First-principles data

[transition-state theory on HSE06-D3(BJ)//r2SCAN+rVV10] amorphous SiO2 with 4.1 OH per nm², HfCl4 adsorbed on a full inhibitor layer of pivalic acid (bound by tBuCOOH + OH* → C5H9O2* + H2O; 2.8 per nm²), 1.45 nm² cell, gas at 10 Pa (remark: not checked against measurements; one patch of a glass that a learned potential made; the slab has a lower form; with estimated vibrations): log10(equilibrium coverage) of the molecularly adsorbed species at 250 °C, as a fraction of sites and with reactions neglected = -2.6
[transition-state theory on rev-vdW-DF2//r2SCAN+rVV10] amorphous Si3N4 with 4.3 NH2 and 4.3 NH per nm², HfI4 adsorbed, 1.16 nm² cell, gas at 10 Pa (remark: not checked against measurements; includes a surface proton's move; one patch of a glass that a learned potential made; the slab has a lower form): log10(equilibrium coverage) of the molecularly adsorbed species at 250 °C, as a fraction of sites and with reactions neglected = 0.0
[transition-state theory on optB88-vdW//r2SCAN+rVV10] pristine W(110), bis(tert-butylimido)bis(dimethylamido)molybdenum adsorbed on a full inhibitor layer of acetic acid (bound by AcOH → C2H3O2* + ½ H2; 7.4 per nm²), less one molecule per cell,, 10 Pa gas pressure, 1.48 nm² cell (remark: not checked against measurements; with estimated vibrations): log10(equilibrium coverage) of the molecularly adsorbed species at 250 °C, as a fraction of sites and with reactions neglected = -8.8
[transition-state theory on optB88-vdW//r2SCAN+rVV10] a-Al2O3 with 7.2 F/nm², MoOCl4 adsorbed, 10 Pa gas pressure, 1.11 nm² cell (remark: not checked against measurements; includes a rearrangement of the surface; one patch of a glass that a learned potential made; the slab has a lower form): log10(equilibrium coverage) of the molecularly adsorbed species at 250 °C, as a fraction of sites and with reactions neglected = -1.8
[transition-state theory on rev-vdW-DF2//r2SCAN+rVV10] pristine Mo(110), MoO2Cl2 adsorbed on a full inhibitor layer of pyrrole (bound by pyrrole → C4H4N* + ½ H2; 4.6 per nm²), 10 Pa gas pressure, 1.54 nm² cell (remark: not checked against measurements; the adsorbed precursor is ionized, so this holds only at about one per cell; with estimated vibrations): log10(equilibrium coverage) of the molecularly adsorbed species at 400 °C, as a fraction of sites and with reactions neglected = -8.2
[transition-state theory on r2SCAN+rVV10] bare TiN(100) slab, (dimethylamino)trimethylsilane adsorbed, 10 Pa gas pressure, 1.16 nm² cell (remark: not checked against measurements): log10(equilibrium coverage) of the molecularly adsorbed species at 250 °C, as a fraction of sites and with reactions neglected = -4.3
[transition-state theory on rev-vdW-DF2//r2SCAN+rVV10] amorphous HfO2 with 6.7 OH per nm², HfI4 adsorbed on a full inhibitor layer of butanethiol (bound by BuSH + OH* → C4H9S* + H2O; 3.3 per nm²), less one molecule per cell,, 1.19 nm² cell, gas at 10 Pa (remark: not checked against measurements; one patch of a glass that a learned potential made; with estimated vibrations): log10(equilibrium coverage) of the molecularly adsorbed species at 250 °C, as a fraction of sites and with reactions neglected = -2.1
[transition-state theory on rev-vdW-DF2//r2SCAN+rVV10] pristine Cu(111), (cyclopentadienyl)tris(dimethylamido)hafnium adsorbed on a full inhibitor layer of trichloro(propyl)silane (bound by Si(nPr)Cl3 → SiC3H7Cl2* + Cl*; 2.0 per nm²), less one molecule per cell,, 10 Pa gas pressure, 1.48 nm² cell (remark: not checked against measurements; the inhibitors move aside, over an unknown barrier; with estimated vibrations): log10(equilibrium coverage) of the molecularly adsorbed species at 250 °C, as a fraction of sites and with reactions neglected = -3.6
[transition-state theory on rev-vdW-DF2//r2SCAN+rVV10] bare Ru(0001), (benzene)(1,3-cyclohexadiene)ruthenium adsorbed on a full inhibitor layer of acetylacetone (enol) (bound by Hacac → C5H7O2* + ½ H2; 2.5 per nm²), 1.57 nm² cell, gas at 10 Pa (remark: not checked against measurements; with estimated vibrations): log10(equilibrium coverage) of the molecularly adsorbed species at 250 °C, as a fraction of sites and with reactions neglected = -7.5
[transition-state theory on ωB97M-V//r2SCAN+rVV10] amorphous Ta2O5 with 4.7 OH/nm², tetrakis(dimethylamido)hafnium adsorbed, 10 Pa gas pressure, 1.27 nm² cell (remark: not checked against measurements; one patch of a glass that a learned potential made; the slab has a lower form): log10(equilibrium coverage) of the molecularly adsorbed species at 250 °C, as a fraction of sites and with reactions neglected = 0.0